Simulation summary

SiO₂ (amorphous, ordinary density, from bond switching), reaction Si-O + H2 → Si-H + H-O of one molecule with one Si-O bond, at one 1.64 Å bond picked for a low transition state, with the attacked Si bonded to 4 O, and the leaving O to 2 Si at an angle of 129° to the bond / r2SCAN on r2SCAN+rVV10 geometries (remark: barely checked against measurements; the glass is a bond-switching model; probably about 0.2 eV too low, to judge by coupled cluster on molecules) / TS energy (relative to the isolated molecule and bare glass): 2.08 eV / activation energy relative to the molecule's lowest-energy state next to the bond: 2.11 eV
the gas-phase dissociation CrO2(OH)(OiPr) → CrO2(OiPr) + OH / PBE0-D3(BJ)//ωB97X-D3(BJ) (remark: not checked against measurements; the double hybrid and the other functionals disagree) / 0 K bond dissociation energy: 3.31 eV
bare amorphous InGaZnO4, one impact of a neutral 5 eV Cl atom, incident along the normal, aimed at a point 0.1 Å from the highest In atom, on a line that passes 1.69 Å from O at the top and 0.10 Å from In 1.2 Å below the top, slab at 0 K, at the moment of the greatest force on the projectile / r2SCAN+rVV10 on r2SCAN geometries (remark: not checked against measurements; one trajectory, not a mean; a learned potential made the glass) / E_pot relative to the resting slab plus the isolated projectile: 3.22 eV
ZrSi2 (Cmcm), Mn migration by the vacancy mechanism, on Zr's site, paired with a vacancy of Zr, axes c < a < b / r2SCAN (remark: not checked against measurements) / vacancy–solute binding energy, positive for attraction: -0.05 eV
excess fluorine atom in a-Al₆₀Ti₄₀, mean over cells, without zero-point energy / RPBE on rescaled r2SCAN geometries (remark: not checked against measurements; the chain of hops may not join up in DFT; for H in metallic glasses such barriers are mostly above the measured ones; a learned potential made the glass) / activation energy of permeability (per atom, from F₂ gas): -1.71 eV / diffusion energy barrier: 1.35 eV
thermal ALD of NiSi on Ni/Si-terminated NiSi(010) (axes b < a < c) from Ni(tmeda)Cl₂, then SiH₄, doses: 10 Pa for 2 s then 100 Pa for 10 s, with 5 s purges, tmeda: tetramethylethylenediamine / a mean-field microkinetic model on r2SCAN+rVV10//rev-vdW-DF2 (worse than guessing on published processes) (remark: this model missed its lab check; growth from the precursor alone may be false; the model has no sink for the precursor's carbon, so any that stays limits growth; some by-products' volatility is assumed; the precursor may be bound too weakly, as this method favours another spin; saturation is unsure, as dense layers rebuild the surface; self-limited growth, off the film's composition; the amount may depend on the film's assumed reach) / net growth per cycle (GPC) of Ni at 300 °C: 12 atoms/nm² / net growth per cycle (GPC) of Si at 300 °C: 25 atoms/nm² / net growth per cycle (GPC) of Ni at 400 °C: 18 atoms/nm² / net growth per cycle (GPC) of Si at 400 °C: 37 atoms/nm²
Si₂V (P6₂22), diffusion of interstitial carbon / r2SCAN (remark: not checked against measurements; reaching this path from the most stable site may cost more; by separate channels that join only at a higher energy) / diffusion barrier in the (001) plane without zero-point correction: 1.16 eV / ZPE-corrected diffusion barrier in the (001) plane: 1.15 eV
pristine Mo(110), band of the antisymmetric C-H stretch of CH3 bonded to N (2 modes per cell) at the reacting site after the step SiMe3(NMe2) → SiMe3* + NMe2*, 1.1 nm² cell / r2SCAN+rVV10 (remark: the product may have lower forms) / mean internuclear distance r of the bonds taking part in the stretch: 1.100 Å / longitudinal Cartesian force constant between the bonded atoms: 27.9 eV/Å²
β-Si₃N₄(0001) surface terminated with 6.0 NH₂ and 6.0 NH per nm², band of the N-H stretch of weakly hydrogen-bonded NH bonded to two Si (one mode per cell) at the reacting site after the step N-H* + MoCl5 → N-MoCl4* + HCl, 1.5 nm² cell / PBEsol (remark: other bonds also changed, which the equation doesn't show; the product may have lower forms) / mean internuclear distance r of the bonds taking part in the stretch: 1.028 Å
zinc-blende AlP (F4̄3m), Niᵢ defect, neutral, 1e20 defects/cm³ / HSE06 (partly with r2SCAN force constants) + T-matrix and Boltzmann transport (remark: the same calculation in r2SCAN missed its lab check; rough, as an atom is too loosely held to be harmonic) / lattice thermal conductivity κL at room temperature for a boundary mean free path of 20 nm: 12.3 W/(m K) / lattice thermal conductivity κL at room temperature for a boundary mean free path of 100 nm: 27.1 W/(m K) / lattice thermal conductivity κL at room temperature for a boundary mean free path of 1000 nm: 47.7 W/(m K)
a bilayer of GaSe-type In2SSe (S-In-In-Se from the bottom) on InSe in AbbA CbbC stacking, sites lettered from the bottom, anions in capitals, strained to a common lattice / HSE06-D3(BJ) on r2SCAN+rVV10 geometries (remark: not checked against measurements; sensitive to the layer spacing, which this method didn't relax) / relative energy with respect to AbbA BaaB stacking: -7.22 meV per unit cell
the product complex of the gas-phase protolysis MnCp2 + PH3 → Mn(PH2)Cp + CpH, sextet / ωB97X-D3(BJ) / r_Mn–C (bond cleaved in the reaction): 2.75 Å / bond order (Mayer) of the Mn–C bond broken on going from reactants to products: 0.33 / r_H–P (bond cleaved in the reaction): 2.64 Å / bond order (Mayer) of the H–P bond broken on going from reactants to products: 0.02 / distance between the Mn and P atoms that become bonded in the reaction: 2.42 Å / manganese-phosphorus bond order from Mayer analysis for the bond that the reaction forms: 0.93
Mn atom inserted into amorphous HfO₂, charge +3, Fermi level at mid-gap, mean over cells' lowest sites / PBEsol on r2SCAN geometries (remark: not checked against measurements; a learned potential made the glass; the glass settled further in some cells; this method may prefer other sites) / E_sol (ref. bulk Mn): 0.48 eV / solution energy relative to a free Mn atom: -4.07 eV
Si-doped 2H-MoSe₂ (P63/mmc) with 2.08% of Se sites substituted (6.7×10²⁰ cm⁻³), bulk layered crystal, periodic array of neutral dopants, at the undoped r2SCAN+rVV10 lattice, no spin-orbit coupling / TASK on r2SCAN+rVV10 geometries (remark: not checked against measurements) / VBM shift upon doping, with host-core alignment: -0.052 eV / Bloch spectral weight of the VB edge: 90 % / Si character at the top of the valence band: 0.9 % / ΔEC on doping (host-core aligned): 0.012 eV / unfolded weight at the conduction band edge Ec: 94 % / Si share of the CB edge: 0.2 %
a-In–Ga–Zn–O with cation ratio In:Ga:Zn = 3:1:1, O vacancy with one H 3.0 Å away (charge 0; as H on metal; the missing O was bonded to 2 In, 1 Ga and 1 Zn; the metals nearest to the vacant site are In at 2.0 Å, In at 2.1 Å, In at 2.5 Å, Zn at 2.6 Å and Ga at 3.2 Å) / HSE06 (remark: not checked against measurements; a learned potential made the glass; a separate and much higher structure than the next lower charge's) / energy above the average of the two neighbouring charge states (positive values indicate a form that is never stable): 1.89 eV
sapphire (Al₂O₃), N_O-Zr_Al pair, charge +1, spin 1/2, about C1 symmetry, nucleus: O with 4 Al at 1.85 to 2.02 Å, 2.62 Å from the atom with the most spin / HSE06 / isotropic part of the ¹⁷O hyperfine tensor: -15.4 MHz / ¹⁷O dipolar hyperfine coupling T (A∥ = a_iso + 2T): -7.76 MHz / e²qQ/h for ¹⁷O: 2.31 MHz / asymmetry of the EFG tensor: 0.53 / spin-up minus spin-down electron count in the atom's Voronoi cell: 0.044 electrons / s-orbital spin population in the atom's PAW sphere: 0.002 electrons
h-BN, C_B-V_N pair, at the measured lattice, charge -1, spin 1/2, about C1 symmetry, nucleus: B with 3 N at 1.46 to 1.56 Å, 3.03 Å from the atom with the most spin / PBEsol on HSE06 geometries (remark: this charge is never the stable one) / ¹¹B isotropic HFCC: -1.29 MHz / ¹¹B anisotropic hyperfine constant b (A∥ = a + 2b): 1.10 MHz / CQ(¹¹B): 2.92 MHz / spin-up minus spin-down electron count in the atom's Voronoi cell: 0.021 electrons
a-In–Ga–Zn–O with cation ratio In:Ga:Zn = 5:1:3, O atom (bonded to 1 In, 1 Ga and 1 Zn at 1.83 to 2.08 Å), defect-free, quenched sample 6 / r2SCAN with semicore states (remark: such values missed their lab check; a learned potential made the glass) / ¹⁷O NMR quadrupolar coupling parameter C_Q: 3.77 MHz
a single Ru adatom on Cu(111) with Cr in a quarter of its top layer / PBEsol (remark: the program warned about an electronic state; functionals disagree on its spin; the added element's arrangement is assumed) / energy change when the adatom swaps with a surface atom: -0.781 eV
AlN (P63mc), interstitial Be at the threading mixed (a+c) dislocation, Burgers vector 1/3⟨11-23⟩, line along [0001], glide plane (1-100), lowest core structure found, one defect per 10.0 Å of line / r2SCAN / shortest interatomic distance from Be in the bulk crystal (charge state +2): 1.66 Å / net charge on the beryllium atom from Löwdin population analysis, for the bulk defect with total charge +2: 1.62 e
diamond-cubic Ge (Fd-3m), Au on Ge's site, at the measured lattice, charge -2, spin 1/2, about Cs symmetry, nucleus: Ge with 4 Ge at 2.45 to 2.46 Å, 2.45 Å from the atom with the most spin, mean of 2 alike / r2SCAN on HSE06 geometries (remark: sensitive to the k-mesh; the isotropic part lacks core polarization) / a_iso(⁷³Ge): -10.5 MHz / ⁷³Ge dipolar hyperfine constant T (A∥ = a_iso + 2T): -1.31 MHz
RuSi (Pm3̄m), diffusion of interstitial silver / r2SCAN (remark: not checked against measurements; sensitive to the numerical settings) / 3D migration barrier: 1.68 eV / formation energy of the highest transition state for Ag migration, referenced to bulk Ag: 9.95 eV
zinc-blende Si₀.₅Ge₀.₅, Mnᵢ defect, an ordered alloy, charge +2, spin 5/2, about Td symmetry, nucleus: Si with 4 Ge at 2.40 Å, 4.63 Å from the atom with the most spin, mean of 12 alike / r2SCAN on HSE06 geometries (remark: the isotropic part lacks core polarization) / ²⁹Si Fermi contact term: -1.59 MHz / anisotropic HF interaction constant b for ²⁹Si (defined by A∥ = a + 2b): -0.23 MHz
CH₃NC(CH)N(ads) → CH₃NCCH(ads) + N(ads) on Al/Cu-terminated θ-CuAl₂(101) / r2SCAN+rVV10//rev-vdW-DF2 (remark: not checked against measurements; the surface itself rearranges) / ΔE of reaction with adsorbates at infinite separation: 0.51 eV